* MnPb4S5 (I4, tetragonal): r2SCAN+rVV10 modulus of the Mn atomic spin moment with SO coupling 4.32 μB